Simulation summary

compound, space group, functional, result
Tl2CeSb2S6, C2/m, r²SCAN+rVV10, mean Bader basin volume (Tl) 31.2 Å³; mean Bader basin volume (Ce) 18.7 Å³; mean Bader basin volume (Sb) 20.0 Å³; mean Bader basin volume (S) 29.7 Å³
Pd8CuAl2, C2/m, r²SCAN, reflectance (450 nm) 55 %; reflectance (550 nm) 59 %; reflectance (633 nm) 63 %; reflectance (650 nm) 63 %
NH4ReCl6, C2/c, r²SCAN+rVV10, formation energy -0.81 eV per atom
CaCu2AgAl2, Cmmm, r²SCAN, volume 17.2 Å³ per atom
Ho2SbO2, I4/mmm, r²SCAN, states at the Fermi level per eV per atom of its element (Ho 5d) 0.050; states at the Fermi level per eV per atom of its element (Sb 5s) 0.017; states at the Fermi level per eV per atom of its element (Sb 5p) 0.45; states at the Fermi level per eV per atom of its element (O 2p) 0.011
Fe2Ni5Ga, Fmmm, r²SCAN, absorption of a small sphere in water (400 to 700 nm) 14 μm²/μm³; absorption of a small sphere in water (700 to 1350 nm) 4.4 μm²/μm³
BaTa6O16, Amm2, r²SCAN shifted to the HSE06 gap, refractive index at long wavelengths 2.15; electronic permittivity 4.61; refractive index at 589 nm 2.21; birefringence at long wavelengths 0.214; birefringence at 589 nm 0.251; Abbe number 25
SrMg3Al8, P3m1, r²SCAN, permittivity at 633 nm (ε1) -26; permittivity at 633 nm (ε2) 28